Simulation summary

formula	space group	case	theory	remark	result
Zn2SiO4 phase II	-	neutral Si monovacancy (V_Si), 28-atom cell	r2SCAN+rVV10	-	net magnetic moment of the simulation cell (spin only) 4 Bohr magnetons; maximum site-projected spin moment 0.755 Bohr magnetons
H2 K1 O3 P1 Te1	Cm	substitutional Ge impurity at the P site (Ge_P), 1 in 4	GGA-PBEsol	-	net magnetic moment of the simulation cell (spin only) 1 Bohr magnetons; maximum site-projected spin moment 0.137 Bohr magnetons
Al6 As1 P5	P3m1	neutral P monovacancy (V_P) (site 2 of 5), 48-atom cell	MS2	doubtful: the moment doesn't fit the electron count, so bands are partly filled on this k-mesh	net magnetic moment of the simulation cell (spin only) 0.778 Bohr magnetons; maximum site-projected spin moment 0.055 Bohr magnetons
ordered Ba0.2Sr0.8O	Immm	neutral O monovacancy (V_O) (site 2 of 3), 30-atom cell	GGA-PBEsol	doubtful: the moment doesn't fit the electron count, so bands are partly filled on this k-mesh	net magnetic moment of the simulation cell (spin only) 0.667 Bohr magnetons; maximum site-projected spin moment 0.019 Bohr magnetons
Al3 Ga2 In1 N6	P3m1	substitutional Ge impurity at the Al site (Ge_Al) (site 2 of 3), 1 in 9	LDA	doubtful	net magnetic moment of the simulation cell (spin only) 0.003 Bohr magnetons; maximum site-projected spin moment 0.000 Bohr magnetons
ordered GaP0.25As0.75	R3m	substitutional Sn impurity at the As site (Sn_As) (site 1 of 3), 1 in 12	GGA-PBE	doubtful	net magnetic moment of the simulation cell (spin only) 0.490 Bohr magnetons; maximum site-projected spin moment 0.071 Bohr magnetons
Ga2In3As5	Cm	neutral As vacancy (site 4 of 5), 40-atom cell	HSE03	doubtful	net magnetic moment of the simulation cell (spin only) 0.500 Bohr magnetons; maximum site-projected spin moment 0.037 Bohr magnetons
Mn2ZrTiO6	R3	neutral Mn-on-Ti antisite, 40-atom cell	GGA-PBEsol	-	net magnetic moment of the simulation cell (spin only) 3 Bohr magnetons; maximum site-projected spin moment 3.945 Bohr magnetons
Fe1 K1 Te2	C2/c	substitutional Ni impurity at the Fe site (Ni_Fe), under +3% of biaxial strain in the (010) plane, 1 in 8	GGA-PBE	-	net magnetic moment of the simulation cell (spin only) 2 Bohr magnetons; maximum site-projected spin moment 2.952 Bohr magnetons
wurtzite AlN	-	substitutional Sn impurity at the Al site (Sn_Al), 1 in 18	GGA-PBEsol	-	net magnetic moment of the simulation cell (spin only) 0.926 Bohr magnetons; maximum site-projected spin moment 0.173 Bohr magnetons
KSrCO3F	P-6m2	P substituting for O, 1 in 18	revPBE+D3(BJ)	-	net magnetic moment of the simulation cell (spin only) 1.002 Bohr magnetons; maximum site-projected spin moment 0.348 Bohr magnetons
Al2 N5 Sc2 Y1	C2/m	neutral H interstitial (H_i), 30-atom cell	r²SCAN	doubtful	net magnetic moment of the simulation cell (spin only) 1 Bohr magnetons
rock-salt NaF	-	substitutional Hg impurity at the Na site (Hg_Na), 1 in 16	r²SCAN	-	net magnetic moment of the simulation cell (spin only) 1 Bohr magnetons; maximum site-projected spin moment 0.431 Bohr magnetons
MgZnGe2O6	R3	Ag substituting for Zn, 1 in 4	r²SCAN	-	net magnetic moment of the simulation cell (spin only) 1 Bohr magnetons; maximum site-projected spin moment 0.433 Bohr magnetons
InGaP2	Cm	neutral Ga vacancy (site 1 of 3), 36-atom cell	r²SCAN	doubtful: the moment doesn't fit the electron count, so bands are partly filled on this k-mesh	net magnetic moment of the simulation cell (spin only) 1.725 Bohr magnetons; maximum site-projected spin moment 0.236 Bohr magnetons
K1 Li1 O6 Ta2	R3	neutral Ta monovacancy (V_Ta) (site 1 of 2), 30-atom cell	PW91	-	net magnetic moment of the simulation cell (spin only) 5 Bohr magnetons; maximum site-projected spin moment 1.099 Bohr magnetons